With PBEsol on r2SCAN+rVV10 geometries, we obtain for a Pca2_1 HfO2 (001) slab in vacuum (6 cation layers) (polar axis along c, 1×2 cell of 52 Å² with 2 Nd on Hf sites in the middle layers, 1 O vacancy, and 2 each of OH⁻ added on the positive face and H⁺ on the negative face) (remark: not checked against measurements; the doped film is only metastable; sensitive to the arrangement of H; its sign can depend on which middle layer the dopants took) a change on doping in the vacuum-level step (polarization's positive face minus polarization's negative face) of -1.40 eV.

With LDA on r2SCAN+rVV10 geometries, we obtain for a Pca2_1 HfO2 (001) slab in vacuum (6 cation layers) (polar axis ∥ c, per 1×2 cell of 52 Å²: 2 OH⁻ on the positive face, 2 H⁺ on the negative face, 2 La-for-Hf substitutions, 1 O vacancy, with La in the surface cation layer at the positive end of the polarization) (remark: not checked against measurements; sensitive to the arrangement of H) a change on doping in the vacuum-level step (polarization's positive face minus polarization's negative face) of -0.36 eV.

With LDA on r2SCAN+rVV10 geometries, we obtain for a Pca2_1 HfO2 (001) slab in vacuum (6 cation layers) (polar axis along c, 1×2 cell of 52 Å² with 2 Dy on Hf sites in the middle layers, 1 O vacancy, and 2 each of OH⁻ added on the positive face and H⁺ on the negative face) (remark: not checked against measurements; the doped film is only metastable; sensitive to the arrangement of H; its sign can depend on which middle layer the dopants took) a change on doping in the vacuum-level step (polarization's positive face minus polarization's negative face) of -1.39 eV.

With r2SCAN+rVV10, we obtain for a Pca2_1 Hf0.5Zr0.5O2 (001) slab in vacuum (6 cation layers) (polar axis c, Hf and Zr in alternate planes, 1×2 cell, with 2 × (OH⁻ added on the positive face and H⁺ added on the negative face), doped with 2 La for Hf and 1 O vacancy per 53 Å² cell, dopants in the outermost cation layer at the polarization's positive face) (remark: not checked against measurements; includes a lasting rearrangement of the host; sensitive to the arrangement of H) a change on doping in the vacuum-level step (polarization's positive face minus polarization's negative face) of -0.34 eV.

With r2SCAN on r2SCAN+rVV10 geometries, we obtain for a Pca2_1 Hf0.5Zr0.5O2 (001) slab in vacuum (6 cation layers) (polar axis c, Hf and Zr in alternate planes, 1×2 cell, with 2 × (OH⁻ added on the positive face and H⁺ added on the negative face), doped with 1 Ge for Hf per 53 Å² cell, dopants in the outermost cation layer at the polarization's negative face) (remark: not checked against measurements; includes a lasting rearrangement of the host; sensitive to the arrangement of H) a change on doping in the vacuum-level step (polarization's positive face minus polarization's negative face) of -1.30 eV.

Calculations on a Pca2_1 ZrO2 (001) slab in vacuum (6 cation layers) (polar axis c, 1×2 cell, with 2 × (OH⁻ added on the positive face and H⁺ added on the negative face), doped with 2 N for O and 1 O vacancy per 53 Å² cell, dopants in the outermost cation layer at the polarization's positive face) with r2SCAN on r2SCAN+rVV10 geometries (remark: not checked against measurements; includes a lasting rearrangement of the host; sensitive to the arrangement of H) yield a change on doping in the vacuum-level step (polarization's positive face minus polarization's negative face) of 0.61 eV.

With r2SCAN on r2SCAN+rVV10 geometries, we obtain for a Pca2_1 HfO2 (001) slab in vacuum (6 cation layers) (polar axis c, 1×2 cell, with 2 × (OH⁻ added on the positive face and H⁺ added on the negative face), doped with 1 N for O and 1 F for O per 52 Å² cell, dopants in the middle layers) (remark: not checked against measurements; sensitive to the arrangement of H; its sign can depend on which middle layer the dopants took) a change on doping in the vacuum-level step (polarization's positive face minus polarization's negative face) of -0.28 eV.

With PBEsol on r2SCAN+rVV10 geometries, we obtain for a free-standing (001) film of 6 cation layers cut from polar orthorhombic (Pca21) HfO2 (polar axis c, 1×2 cell, with 2 × (OH⁻ added on the positive face and H⁺ added on the negative face), doped with 1 Ba for Hf and 1 O vacancy per 52 Å² cell, dopants in the outermost cation layer at the polarization's negative face) (remark: not checked against measurements; sensitive to the arrangement of H) a change on doping in the vacuum-level step (polarization's positive face minus polarization's negative face) of -0.55 eV.

With r2SCAN on r2SCAN+rVV10 geometries, we obtain for a Pca2_1 HfO2 (001) slab in vacuum (6 cation layers) (polar axis c, 1×2 cell, with 2 × (OH⁻ added on the positive face and H⁺ added on the negative face), doped with 1 Ce for Hf per 52 Å² cell, dopants in the middle layers) (remark: not checked against measurements; includes a lasting rearrangement of the host; sensitive to the arrangement of H; its sign can depend on which middle layer the dopants took) a change on doping in the vacuum-level step (polarization's positive face minus polarization's negative face) of 0.20 eV.

Calculations on a Pca2_1 HfO2 (001) slab in vacuum (6 cation layers) (polar axis ∥ c, per 1×2 cell of 52 Å²: 2 OH⁻ on the positive face, 2 H⁺ on the negative face, 1 Be-for-Hf substitutions, 1 O vacancy, with Be in the surface cation layer at the positive end of the polarization) with r2SCAN+rVV10 (remark: not checked against measurements; includes a lasting rearrangement of the host; sensitive to the arrangement of H) yield a change on doping in the vacuum-level step (polarization's positive face minus polarization's negative face) of 0.22 eV.

Calculations on a Pca2_1 ZrO2 (001) slab in vacuum (6 cation layers) (polar axis c, 1×2 cell, with 2 × (OH⁻ added on the positive face and H⁺ added on the negative face), doped with 1 Ti for Zr per 53 Å² cell, dopants in the middle layers) with r2SCAN on r2SCAN+rVV10 geometries (remark: not checked against measurements; sensitive to the arrangement of H; its sign can depend on which middle layer the dopants took) yield a change on doping in the vacuum-level step (polarization's positive face minus polarization's negative face) of 0.04 eV.

With r2SCAN+rVV10, we obtain for a Pca2_1 HfO2 (001) slab in vacuum (6 cation layers) (polar axis c, 1×2 cell, with 2 × (OH⁻ added on the positive face and H⁺ added on the negative face), doped with 1 Al for Hf and 1 F for O per 52 Å² cell, dopants in the outermost cation layer at the polarization's positive face) (remark: not checked against measurements; sensitive to the arrangement of H) a change on doping in the vacuum-level step (polarization's positive face minus polarization's negative face) of -0.10 eV.